CuHgNaTe2 (P-4m2) by PBE+D3(BJ)+SOC (remark: doubtful: so small a gap may close between the k-points) => calculated electronic band gap 0.02 eV